Simulation summary

Task: estimate the r²SCAN result for the arsenic-fluorine pair (As_Si–F_i) in Si (in the q = 0 charge state) (remark: such values missed their lab check; one k-point can split like atoms by about 0.3 eV; the frozen core may make Si's shifts 10 to 20% too large).
Answer: Si 2p XPS binding energy shift from the pristine host (initial-state approximation, one atom 0.4 Å away from the defect center) 0.56 eV, initial-state Si 2p BE shift vs. the perfect crystal (avg. of 3 atoms, 2.5 Å from defect center) -0.20 eV, initial-state Si 2p BE shift vs. the perfect crystal (avg. of 3 atoms, 3.8 Å from defect center) 0.48 eV, initial-state Si 2p BE shift vs. the perfect crystal (avg. of 3 atoms, 3.9 Å from defect center) -0.09 eV, Si 2p XPS binding energy shift from the pristine host (initial-state approximation, one atom 4.5 Å away from the defect center) 0.07 eV and initial-state Si 2p BE shift vs. the perfect crystal (avg. of 3 atoms, 4.6 Å from defect center) -0.12 eV